* gaseous AlF2I, at 10 Pa with 100 Pa N2 as the bath gas: unimolecular rate theory on PBE0-D3(BJ) (remark: the same calculation in ωB97M-V missed its lab check on main-group rates) log10(k_max / s⁻¹) for total one-step unimolecular decomposition at 100 °C, with k_max an upper bound -32.2, log10(k_max / s⁻¹) for total one-step unimolecular decomposition at 200 °C, with k_max an upper bound -22.8, log10(k_max / s⁻¹) for total one-step unimolecular decomposition at 300 °C, with k_max an upper bound -16.8, log10(k_max / s⁻¹) for total one-step unimolecular decomposition at 400 °C, with k_max an upper bound -12.6
* gaseous V(SH)2⁻, quintet, anion of: bis(sulfanyl)vanadium: B2GP-PLYP-D3(BJ)//ωB97X-D3(BJ) (remark: the triplet is spin-contaminated, so the true gap may differ much) ΔE_elec(triplet − quintet) 0.57 eV